Computed values

Formula	Symmetry	Method	Result
La4SbP2O	#63	r²SCAN+rVV10	O-site Vzz 0.95 ×10²¹ V/m²; quadrupole asymmetry parameter for oxygen 0.23; O quadrupolar coupling constant CQ (absolute value) 0.589 MHz; position of the highest-frequency peak in the oxygen NQR spectrum 0.175 MHz
V3LiO6	#1	r²SCAN+U shifted to the HSE06 gap	refractive index extrapolated to infinite wavelength 2.48; ion-clamped dielectric constant 6.16; real part of the complex refractive index at 589 nm 2.85; long-wavelength birefringence 0.360; birefringence value (Δn) at λ = 589 nm 0.667; E_onset (direct absorption, α = 1/μm) 2.32 eV